Within r2SCAN, an In atom (bonded to 5 O; to 6 O without the defect; 3.82 Å from the defect) at an O vacancy (charge +2; the missing O was bonded to 2 In and 1 Ga; nearest metals Ga at 2.1 Å, In at 2.4 Å, In at 2.8 Å, Ga at 3.5 Å and In at 3.8 Å) in amorphous InGaZnO4 (cooled at 270 K/ps) (remark: such values missed their lab check, which had only other elements; a learned potential made the glass; includes a lasting rearrangement of the glass) is found to have a ¹¹⁵In quadrupolar coupling constant C_Q of 292 MHz and a η (EFG) of 0.53.